At the DFT-PBEsol level, the F–vacancy pair moving on the N sublattice in rock-salt titanium nitride (Fm-3m) (path: the lowest for long-range travel) (remark: not checked against measurements) shows an activation barrier for hopping of 2.66 eV.
At the DFT (LDA) level, Si-doped rutile TiO2 (1 Si replacing Ti in 8 formula units) (stress-free, space group C2/m, the ideal rutile cell's axes a ≤ b, single domain at 0 K and fixed strain) (remark: the same calculation in r2SCAN+rVV10 missed its lab check; undoped rutile TiO2 comes out much too soft) shows a smallest principal static dielectric constant ε_s,min of 77.3, an intermediate principal static relative permittivity of 83.6 and a maximum static dielectric eigenvalue ε_max of 123.
According to transition-state theory on optB88-vdW//r²SCAN+rVV10 (no better than guessing on published processes), the initial uptake of tricarbonyl(2,3-dimethylbutadiene)ruthenium with no inhibitor on Ru(0001), with a quarter layer of O in hcp hollows (2×2) versus methylated amorphous SiO2 (a model of SiOCH), with 2.8 Si-CH3 and 1.4 OH per nm² (at 10 Pa precursor) (remark: r2SCAN+rVV10 missed its lab check on sticking probabilities; first steps on ideal surfaces, not a film's selectivity; one patch of a glass that a learned potential made; the limits are for a further step that takes 1 s or no time; the slab may have a lower form; this approach missed its lab check on selectivity; uptake on O-covered Ru may be too high; uptake on SiOCH may be too low) has a lower limit of log10 of the uptake rate on O-covered Ru over that on SiOCH (250 °C) of 9.7, a lower limit of log10 of the uptake rate on O-covered Ru over that on SiOCH (350 °C) of 9.2, a upper limit of log10 of the uptake rate on O-covered Ru over that on SiOCH (250 °C) of 11.5 and a upper limit of log10 of the uptake rate on O-covered Ru over that on SiOCH (350 °C) of 11.7.
At the DFT-PBEsol level, the Ruddlesden-Popper form of Sr5Ti4O13 ((001) film at +1% biaxial strain, space group Cmc21, the ideal Ruddlesden-Popper cell's axes a ≤ b) (remark: not checked against measurements; functionals disagree on how polar it is; the cell is polar, so this may be a frozen ferroelectric's response; its symmetry isn't settled) shows an ionic polarization calculated from formal charges of 11.9 μC/cm2.
At the HSE06 on r²SCAN geometries level, an O atom (bonded to 1 In, 1 Ga and 1 Zn; to 2 In, 1 Ga and 1 Zn without the defect; 2.94 Å from the defect) at an O vacancy holding one H (charge +1; as H on metal; the missing O was bonded to 1 In and 2 Ga; nearest metals Ga at 1.7 Å, In at 2.2 Å, Ga at 2.5 Å, Zn at 3.0 Å and Ga at 3.5 Å) in InGaZnO4 in a low-density amorphous state at 5.53 g/cm³ (remark: such values missed their lab check; a learned potential made the glass) shows an oxygen-17 quadrupolar coupling C_Q of 4.13 MHz.
At the PBE0-D3(BJ)//ωB97X-D3(BJ) level, the gas-phase ligand exchange Ir(hfac)(CO)2 + AlH3 → IrH(CO)2 + AlH2(hfac) (hfac: hexafluoroacetylacetonate) (remark: not checked against measurements) shows an enthalpy change at 298 K from the separated reactants to the singlet activated complex of step 2 of 2 of -115.3 kJ mol⁻¹.
At the ωB97M-V/SMD//B3LYP-D4 with no outer waters level, aqueous [Ge(C6H4O2)(OH)3]⁻ (trigonal bipyramidal, singlet, ligand bound by 2 phenolic O; ligand, in any protonation state: catecholate) shows an IAO partial charge of Ge of 1.70 e, an intrinsic atomic orbital charge on the catecholate ligand of -1.17 e, a mean IAO fragment charge per hydroxido ligand of -0.51 e and an IAO partial charge of the most positively charged hydrogen atom of 0.401 e.
According to transition-state theory on optB88-vdW//r²SCAN+rVV10, the reaction Hf(OiPr)4 → Hf(OiPr)3* + OiPr* (Hf(OiPr)4 = tetraisopropoxohafnium) at a full inhibitor layer of acetic acid (bound by AcOH → C2H3O2* + ½ H2; 7.4 per nm²), less one molecule per cell, on clean W(110) surface (in-plane cell area 1.48 nm², pressure of the gas 10 Pa) (remark: not checked against measurements; a higher saddle may lie on the way; the inhibitors move aside, over an unknown barrier; with estimated vibrations) has a log10 of the first-order rate constant for reaction of the adsorbed species, in s⁻¹, at 250 °C of -25.8.
According to DFT-HSE06, Bi on Ga's site in GaAl7N8 (Cm) (an ordered alloy) has a distance between Bi and its nearest neighbor N in the -1 charge state of 2.23 Å, a Bi dopant offset from the lattice site at q = -1 of 0.27 Å, a distance between Bi and its nearest neighbor N in the -2 charge state of 2.25 Å and a Bi dopant offset from the lattice site at q = -2 of 0.37 Å.
At the r²SCAN+rVV10 level, the reaction O-H* + SiH(NMe2)3 → O-Si(NMe2)3* + H2 (first ligand exchange) on amorphous SiO2 with a surface OH density of 4.1 nm⁻² (calculated in a cell of 1.45 square nanometers) (remark: one patch of a glass that a learned potential made; charges from the smooth valence density) shows a Bader charge on the reacting O atom in the transition state of -1.51 e and a Bader charge on the reacting Si atom in the transition state of 3.00 e.
According to r²SCAN+rVV10//rev-vdW-DF2, C2 adsorbate on TaSi2(10-12), Si-terminated (remark: the same calculation in rev-vdW-DF2 missed its lab check) has an E_f (vs. CH4(g), H2(g)) of 3.75 eV.
According to ωB97M-V//ωB97X-D3(BJ), the gas-phase dissociation ZrCl3(OSiMe3)⁻ → ZrCl2(OSiMe3) + Cl⁻ (remark: not checked against measurements) has an energy of dissociation at 0 K of 2.57 eV.
According to r²SCAN molecular dynamics, the recoil ejection of SiCl3 from the surface of Si0.5Ge0.5(100)-(2×1):H surface (initially one H per dimer atom) with HCl added at a coverage of 4.9 nm⁻² (single 3.918 eV recoil event, entire SiCl3 fragment knocked perpendicularly away from the surface, initially held by 1 Si–Ge bond with its Si atom 1.18 Å lower than the highest atom, lateral cell area 1.22 nm², 0 K) has a Δz of SiCl3 at 22.79 fs of 0.52 Å, a Δz of SiCl3 at 46.99 fs of 1.01 Å, a Δz of SiCl3 at 77.79 fs of 1.50 Å, a Δz of SiCl3 at 121.79 fs of 2.01 Å and a Δz of SiCl3 at 200.99 fs of 2.51 Å.
According to ωB97X-D3(BJ), gaseous GaMe2(OtBu)⁺ (doublet, cation of: (tert-butoxo)dimethylgallium) has a Hirshfeld charge on Ga of 0.64 e, a Hirshfeld partial charge on each Me ligand of -0.02 e, a t-butoxide ligand charge (Hirshfeld) of 0.41 e, a spin population (Hirshfeld) of the gallium atom of 0.01, a Hirshfeld spin population ρ_spin of each coordinated methyl group of 0.02 and a Hirshfeld spin population of the tert-butoxy group of 0.95.
At the DFT-HSE06 level, As in an interstitial position (As_i) in trigonal lithium niobate (remark: a lower state may be missing; the host's gap is unsure; the guest may have taken a host atom's site; this method missed its lab check) shows a (3+/-) charge transition level above the VBM of 4.29 eV and a (3+/-) charge transition level below the CBM of 0.94 eV.
At the DFT-r2SCAN level, a Zr atom (bonded to 7 O at 2.05 to 2.29 Å; 3.6 Å into the amorphous ZrO2 from the electrode's outer plane) in a stack of TiN(001)/a-ZrO2/TiN(001) (+5.2 O/nm²) (remark: one small model of the interface) shows a ground-state atoms-in-molecules (AIM) charge on Zr of 2.67 e and an electron gain on the core-hole atom in bands within about 1 eV of the Fermi level of 0.28.
At the DFT-PBEsol level, randomly placed Al atoms on Ir sites in iridium (Fm-3m) (12.0 defects per 100 lattice sites) shows a closest Al···Al contact of 2.73 Å, a minimum Al–Ir nearest-neighbor distance of 2.59 Å and a closest Ir···Ir contact of 2.65 Å.
At the scalar-relativistic r²SCAN level, an isolated Co⁰–Ru⁰ atom pair (lowest-energy electronic solution found) shows a ΔE from the lowest to the next-lowest electronic configuration found at R = 1.8 Å of 0.55 eV and a ΔE from the lowest to the next-lowest electronic configuration found at R = 2 Å of 0.24 eV.
According to DFT-r2SCAN, an In atom (bonded to 6 O; 2.95 Å from the defect) at interstitial H (charge +1; as a hydroxyl; nearest metals Ga at 2.4 Å, Ga at 2.5 Å, In at 2.6 Å, In at 2.9 Å and In at 3.1 Å) in amorphous InGaO_x (In/Ga = 1/2) (remark: not checked against measurements; a learned potential made the glass; without the cell's charged background, about 0.2 eV higher per unit of positive charge; with the core hole its sign may differ) has an initial-state chemical shift of the In 1s binding energy from its mean in the defect-free film of -0.10 eV and a defect-induced initial-state shift in the In 1s binding energy of the same atom of -0.04 eV.
According to optB88-vdW//rev-vdW-DF2, the reaction O2* → 2 O* on Ru(10-15) precovered with 8.9 O per nm² (1.35 nm² cell) (remark: not checked against measurements; the layer rearranges into a higher form than its reference, and a lower one may exist; the search may have missed a lower arrangement of the layer) has a ΔE of reaction with adsorbates at infinite separation of -1.96 eV.
At the r²SCAN+rVV10 level, wurtzite Ga0.75Sc0.25N doped with 8.33% Gd on the cation sites (zero external stress, random alloy modelled by one Ga32Sc12Gd4N48 SQS) (remark: this method missed its lab check) shows an ε_∞ perpendicular to c of 5.90 and an ε_∞,∥ of 6.02.
At the ωB97X-D3(BJ) level, the gas-phase addition MoO2I2 + CH3OH → Mo(OHCH2O)(OH)I2 shows a Hirshfeld atomic charge on molybdenum in reactant 1 of 0.75 e, a length of the reacting H–C bond in the second reactant of 1.10 Å and a BO_Mayer(H–C) of the reacting bond in reactant 2 of 0.99.
At the a mean-field microkinetic model on optB88-vdW//rev-vdW-DF2 (worse than guessing on published processes) level, thermal ALD of Al3Ta on Al-terminated Al3Ta(110) from TaCl5, then AlCl3, then H2 (doses: 10 Pa for 2 s then 100 Pa for 10 s then 100 Pa for 10 s, with 5 s purges) (remark: this model missed its lab check; saturation is unsure, as dense layers rebuild the surface; no growth of Al3Ta; that may be false, as this functional puts deposition too far uphill) shows a net areal density of Al atoms added per cycle at 400 °C of 0.00 atoms/nm² and a net areal density of Ta atoms added per cycle at 400 °C of 0.00 atoms/nm².
At the BEEF-vdW on rev-vdW-DF2 geometries level, an ordered monolayer of the silanetriol C6H8O3Si (O-H* + R-Si(OH)3 → O-Si(OH)2R* + H2O, R = phenyl) on hydroxylated α-Al2O3(0001), with 15.3 bridging OH per nm² (5.11 molecules per nm², 2 per cell) (remark: not checked against measurements; the silanes aren't cross-linked) shows a monolayer formation energy per molecule from the uncoated substrate and the vapor (negative values favorable) of 1.04 eV.
According to r²SCAN+rVV10 + SOC, a single C-for-Se substitution in a freestanding 2H-WSe2 monolayer strained in plane to ε_xx = ε_yy = +4% (remark: such values missed their lab check) has a (0/-) charge transition level above the VBM of 0.99 eV, a (0/-) charge transition level below the CBM of -0.03 eV and an absolute (0/-1) transition level (vacuum level = 0) of -4.27 eV.
At the HSE06 on r²SCAN+rVV10 geometries level, a freestanding (001)-oriented monoclinic ZrO2 (P21/c) thin film with a thickness of 6 cation layers (+1.5% equibiaxial strain, adsorbate-free) (remark: not checked against measurements; the k-mesh can miss a band edge) shows an electron affinity E_vac − E_C (bulk E_C, avg. of both faces) of 3.02 eV.
At the rev-vdW-DF2 level, the Si-terminated TiSi(210) slab with TiBr2 adsorbed (bulk axes b < c < a) shows a Bader charge on the adsorbate (net) of -0.01 e, a work function shift on adsorption at 1 adsorbate per 0.97 nm² of -0.01 eV and a highest harmonic vibrational frequency of the adsorbate of 308 cm^-1.
At the optB88-vdW//rev-vdW-DF2 level, AlH(CH3)2(ads) → Al(CH3)2(ads) + H(ads) on CoAl(110) with mixed Al/Co termination (remark: the same calculation in rev-vdW-DF2 missed its lab check; it probably has a faster way to split) shows a forward activation barrier from the adsorbed reactant of 0.04 eV and a transition-state level on the energy profile, with the gas-phase reactant as zero of -2.44 eV.
According to ωB97M-V//ωB97X-D3(BJ), gaseous WO2Et (name: ethyldioxotungsten) (remark: not checked against measurements) has an adiabatic electron affinity including structural rearrangement of the anion of 3.08 eV.
According to harmonic transition-state theory on rev-vdW-DF2, the reaction HCOOH* → CHOH* + O* on Mo(110) precovered with 10.7 F per nm² (1.12 nm² cell) (remark: this method missed its lab check on clean surfaces' barriers; the layer has a lower arrangement that the search missed; the layer rearranges into a higher form than its reference, and a lower one may exist; the barrier may be far too high, as the top wasn't joined to the reactant; any barrier to entering the layer is left out; no saddle, as the path falls straight to the products) has a log10 of the reactive sticking coefficient at 300 °C, neglecting site blocking by the layer of 0.0.
At the r²SCAN+rVV10 level, free-standing wz-AlN(0001) (bulk space group P6_3mc, thickness of 6 cation layers) (2×2 cell (33 Å²), adsorbed ion pairs at 4 per cell, F⁻ on the positive face, H⁺ on the negative face) (remark: not checked against measurements) shows a separation of cation layers 1 and 2 (layer 1 at the face with positive polarization charge) of 2.601 Å, a separation of cation layers 2 and 3 (layer 1 at the face with positive polarization charge) of 2.522 Å, a separation of cation layers 3 and 4 (layer 1 at the face with positive polarization charge) of 2.521 Å, a separation of cation layers 4 and 5 (layer 1 at the face with positive polarization charge) of 2.521 Å and a separation of cation layers 5 and 6 (layer 1 at the face with positive polarization charge) of 2.528 Å.
According to transition-state theory on rev-vdW-DF2//r²SCAN+rVV10, the etch step (*Si)2(*SiCl)SiCl + H2O(g) + H2O(g) → (*Si)2(*SiCl)Si(OH) + HCl(g) + H2O(g) (H2O replacing Cl, with a second H2O as the proton's relay) on Si(100)-(2×1), with one Cl on each dimer atom (1.18 nm² cell) (remark: r2SCAN+rVV10 missed its lab check on barriers; the products lie above the transition state) has a log₁₀[k(25 °C)/s⁻¹] for reaction from the adsorbed complex of 9.1, a log₁₀[k(250 °C)/s⁻¹] for reaction from the adsorbed complex of 10.4 and a log₁₀[k(600 °C)/s⁻¹] for reaction from the adsorbed complex of 11.2.